Simulation summary

YbWF6 (P-1) / r²SCAN+U / formation energy: -3.3 eV/atom
ZrNiRuGa (F-43m) / r²SCAN / formation energy: -0.5 eV/atom
Ti5B2Te (I4/mcm) / r²SCAN / formation energy: -0.6 eV/atom
Eu3GdAl8 (R3m) / r²SCAN / formation energy: -0.5 eV/atom
Ni2Cu3 (R-3m) / r²SCAN / formation energy: 0.0 eV/atom
MgCu2Zn10 (Fmmm) / r²SCAN / formation energy: -0.1 eV/atom
ScMgAuAl (F-43m) / r²SCAN / formation energy: -0.5 eV/atom
ZrCoCuAl (F-43m) / r²SCAN / formation energy: -0.4 eV/atom
C6H8Cl2CuN2 (C2/m) / r²SCAN+rVV10 / formation energy: -0.2 eV/atom
Mg5Pd4In (P4/mmm) / r²SCAN / formation energy: -0.6 eV/atom
MgPTe3 (R-3) / r²SCAN+rVV10 / formation energy: -0.4 eV/atom
RuPdZnSn (Pmmm) / r²SCAN / formation energy: -0.3 eV/atom